Simulation summary

With harmonic transition-state theory on r²SCAN+rVV10//rev-vdW-DF2, we obtain for the reaction Rh(Me-amd)(CO)2* → Rh(Me-amd)(CO)* + CO* on Rh(111) precovered with 23.5 B per nm² (1.57 nm² cell, Me-amd: N,N'-dimethylacetamidinate) (remark: the same calculation in rev-vdW-DF2 missed its lab check on clean surfaces' barriers; the layer has a lower arrangement that the search missed; the surface itself rearranges; the search may have missed a lower arrangement of the layer; the slab's lower magnetic state isn't used; may be too fast, as any rise to the separated fragments isn't counted) a log10 of the reaction probability per incident gas molecule at 300 °C of 0.0.

With harmonic transition-state theory on r²SCAN+rVV10//rev-vdW-DF2, we obtain for the reaction MoCp2Cl2* → MoCp2Cl* + Cl* on Mo(110) precovered with 9.1 NH per nm² (slab area 1.75 × 10⁻¹⁴ cm² per cell) (remark: the same calculation in rev-vdW-DF2 missed its lab check on clean surfaces' barriers; the layer has a lower arrangement that the search missed; the layer rearranges into a higher form than its reference, and a lower one may exist; any barrier to entering the layer is left out; may be too fast, as any rise to the separated fragments isn't counted) a log10 of the unblocked reaction probability per gas-surface encounter at 300 °C (no blocking by the layer) of 0.0.

With harmonic transition-state theory on RPBE//rev-vdW-DF2, we obtain for the reaction HCOOH* → COOH* + H* on Ru(10-15) precovered with 5.9 C2H5 per nm² (1.35 nm² cell) (remark: the layer has a lower arrangement that the search missed; the search may have missed a lower arrangement of the layer; any barrier to entering the layer is left out) a log10 of the unblocked reaction probability per gas-surface encounter at 300 °C (no blocking by the layer) of -20.1.

Calculations on the elementary step Ir(CH2CHCH2)(CO)3* → Ir(CH2CHCH)(CO)3* + H* on CH2CHCH2-covered Ir(211) with 2.2 preadsorbed CH2CHCH2 per nm² (slab area 1.82 × 10⁻¹⁴ cm² per cell) with harmonic transition-state theory on optB88-vdW//rev-vdW-DF2 (remark: the same calculation in rev-vdW-DF2 missed its lab check on clean surfaces' barriers; may be too fast, as any rise to the separated fragments isn't counted) yield a log10 of the unblocked reaction probability per gas-surface encounter at 300 °C (no blocking by the layer) of 0.0.

Calculations on the reaction Ti(C6H6)2* → Ti(C6H6)* + C6H6* on Si-terminated C54-TiSi2(111) precovered with 1.7 C6H6 per nm² (slab area 1.82 × 10⁻¹⁴ cm² per cell) with harmonic transition-state theory on rev-vdW-DF2 (remark: this method missed its lab check on clean surfaces' barriers; the path may rise further; any barrier to entering the layer is left out; only an estimate, as no saddle converged; may be too fast, as any rise to the separated fragments isn't counted) yield a log10 of the unblocked reaction probability per gas-surface encounter at 300 °C (no blocking by the layer) of -1.5.